DFT results

| compound | system | theory | remark | result |
|---|---|---|---|---|
| rearranged form of amorphous Si3N4 with NH2 and NH | one impact of a neutral 25 eV Ar atom, incident along the normal, aimed at a point 0.1 Å from the highest Si atom, on a line that passes 0.60 Å from H 0.7 Å above the top and 0.66 Å from N at the top, slab at 0 K, depths below the host's highest atom, negative above it | r2SCAN molecular dynamics | the total energy wasn't well conserved; one trajectory, not a mean; a learned potential made the glass | projectile's kinetic energy 36.8 fs into the simulation 6.47 eV; projectile's kinetic energy 50.7 fs into the simulation 2.40 eV; projectile's kinetic energy 80.8 fs into the simulation 0.79 eV; projectile's kinetic energy 108.7 fs into the simulation 1.09 eV; projectile's kinetic energy 153.9 fs into the simulation 1.73 eV; projectile's kinetic energy 174.7 fs into the simulation 1.74 eV |
| clean m-HfO2(-111) | one impact of a neutral 75 eV Ar atom, incident along the normal, aimed at a point 0.1 Å from the highest Hf atom, on a line that passes 1.69 Å from O at the top and 0.10 Å from Hf 0.9 Å below the top, slab at 0 K, depths below the host's highest atom, negative above it | r2SCAN molecular dynamics | the pseudopotentials make the closest collision's repulsion too high; one trajectory, not a mean | projectile's kinetic energy 0.7 fs into the simulation 75.02 eV; projectile's kinetic energy 4.1 fs into the simulation 75.04 eV; projectile's kinetic energy 7.5 fs into the simulation 74.94 eV; projectile's kinetic energy 10.9 fs into the simulation 73.98 eV; projectile's kinetic energy 14.4 fs into the simulation 65.93 eV; projectile's kinetic energy 19.3 fs into the simulation 2.62 eV |
| bare W(100) slab | one impact of a neutral 15 eV He atom, incident along the normal, on a line that passes 0.90 Å from W at the top and 1.31 Å from W 1.5 Å below the top, slab at 0 K, depths below the host's highest atom, negative above it | r2SCAN molecular dynamics | one trajectory, not a mean | projectile's kinetic energy 13.7 fs into the simulation 9.74 eV; projectile's kinetic energy 16.7 fs into the simulation 9.00 eV; projectile's kinetic energy 22.5 fs into the simulation 11.74 eV; projectile's kinetic energy 28.3 fs into the simulation 12.15 eV; projectile's kinetic energy 36 fs into the simulation 13.92 eV; projectile's kinetic energy 41 fs into the simulation 14.06 eV |
| bare Cu(111) | one impact of a neutral 25 eV Ar atom, incident along the normal, aimed at a point 0.1 Å from the highest Cu atom, on a line that passes 0.10 Å from Cu at the top and 1.36 Å from Cu 2.1 Å below the top, slab at 0 K, depths below the host's highest atom, negative above it | r2SCAN molecular dynamics | one trajectory, not a mean | projectile's kinetic energy 1.2 fs into the simulation 25.02 eV; projectile's kinetic energy 7.1 fs into the simulation 24.96 eV; projectile's kinetic energy 13 fs into the simulation 24.77 eV; projectile's kinetic energy 19 fs into the simulation 23.52 eV; projectile's kinetic energy 25.6 fs into the simulation 10.75 eV; projectile's kinetic energy 27.1 fs into the simulation 5.16 eV |
| graphite(0001) surface | one impact of a neutral 5 eV Ar atom, incident at 60° from the normal, on a line that passes 1.62 Å from C at the top and 0.99 Å from C at the top, slab at 0 K, at the moment of the greatest force on the projectile | r2SCAN molecular dynamics | the total energy wasn't well conserved; one trajectory, not a mean | projectile kinetic energy 3.77 eV |
| bare Pt(111) slab | one impact of a neutral 14.3 eV Xe atom, incident at 45° from the normal, on a line that passes 1.72 Å from Pt at the top and 1.99 Å from Pt at the top, slab at 0 K, depths below the host's highest atom, negative above it | r2SCAN molecular dynamics | one trajectory, not a mean | projectile's kinetic energy 80.5 fs into the simulation 9.87 eV; projectile's kinetic energy 90.9 fs into the simulation 9.28 eV; projectile's kinetic energy 127.8 fs into the simulation 7.88 eV; projectile's kinetic energy 164.5 fs into the simulation 8.96 eV; projectile's kinetic energy 218 fs into the simulation 9.06 eV; projectile's kinetic energy 253.7 fs into the simulation 9.00 eV |
| initially bare Si(100), with buckled dimers (p(2×2)), after adding 13.5 F per nm² | one impact of a neutral 25 eV Ar atom, incident along the normal, on a line that passes 0.72 Å from F 1.0 Å above the top and 1.81 Å from Si 0.2 Å below the top, slab at 0 K, depths below the host's highest atom, negative above it | r2SCAN molecular dynamics | one trajectory, not a mean | projectile's kinetic energy 1.2 fs into the simulation 25.01 eV; projectile's kinetic energy 7.1 fs into the simulation 24.89 eV; projectile's kinetic energy 13.1 fs into the simulation 23.42 eV; projectile's kinetic energy 19.6 fs into the simulation 15.32 eV; projectile's kinetic energy 21.1 fs into the simulation 12.90 eV; projectile's kinetic energy 30.2 fs into the simulation 7.43 eV |
| Cl/Si0.5Ge0.5(100)-(2×1) at a coverage of 1 Cl per dimer atom | one impact of a neutral 25 eV Ar atom, incident along the normal, aimed at a point 0.1 Å from the highest atom, which is Cl, on a line that passes 0.10 Å from Cl 2.0 Å above the top and 0.75 Å from Ge at the top, slab at 0 K, depths below the host's highest atom, negative above it | r2SCAN molecular dynamics | one trajectory, not a mean | projectile's kinetic energy 1.2 fs into the simulation 25.01 eV; projectile's kinetic energy 7.1 fs into the simulation 24.93 eV; projectile's kinetic energy 13 fs into the simulation 23.94 eV; projectile's kinetic energy 19.3 fs into the simulation 17.55 eV; projectile's kinetic energy 25.9 fs into the simulation 3.97 eV; projectile's kinetic energy 38.2 fs into the simulation 0.62 eV |
| rearranged form of amorphous SiO2 with F | one impact of a neutral 15 eV Ar atom, incident along the normal, aimed at a point 0.1 Å from the middle of the widest gap between the top atoms, on a line that passes 1.84 Å from F 0.5 Å below the top and 1.56 Å from O 1.2 Å below the top, slab at 0 K, depths below the host's highest atom, negative above it | r2SCAN molecular dynamics | the total energy wasn't well conserved; one trajectory, not a mean; a learned potential made the glass | projectile's kinetic energy 1.3 fs into the simulation 15.02 eV; projectile's kinetic energy 8.9 fs into the simulation 14.94 eV; projectile's kinetic energy 16.6 fs into the simulation 14.23 eV; projectile's kinetic energy 24.7 fs into the simulation 11.89 eV; projectile's kinetic energy 33.7 fs into the simulation 9.55 eV; projectile's kinetic energy 43.4 fs into the simulation 9.52 eV |
| bare Ru(0001) | one impact of a neutral 25 eV Ar atom, incident along the normal, aimed at a point 0.1 Å from the middle of the widest gap between the top atoms, on a line that passes 1.46 Å from Ru at the top and 1.58 Å from Ru at the top, slab at 0 K, depths below the host's highest atom, negative above it | r2SCAN molecular dynamics | one trajectory, not a mean | projectile's kinetic energy 1.2 fs into the simulation 25.04 eV; projectile's kinetic energy 7.1 fs into the simulation 24.98 eV; projectile's kinetic energy 13 fs into the simulation 24.62 eV; projectile's kinetic energy 19 fs into the simulation 23.19 eV; projectile's kinetic energy 25.4 fs into the simulation 18.30 eV; projectile's kinetic energy 31.5 fs into the simulation 8.81 eV |
| 1L-MoS2 | one impact of a neutral 75 eV Ar atom, incident along the normal, aimed at a point 0.1 Å from the middle of the widest gap between the top atoms, on a line that passes 1.73 Å from S at the top and 1.87 Å from S at the top, slab at 0 K, depths below the host's highest atom, negative above it | r2SCAN molecular dynamics | one trajectory, not a mean | projectile's kinetic energy 22.6 fs into the simulation 49.68 eV; projectile's kinetic energy 31.3 fs into the simulation 43.00 eV; projectile's kinetic energy 40.5 fs into the simulation 40.27 eV; projectile's kinetic energy 53.7 fs into the simulation 49.73 eV; projectile's kinetic energy 62.1 fs into the simulation 50.02 eV |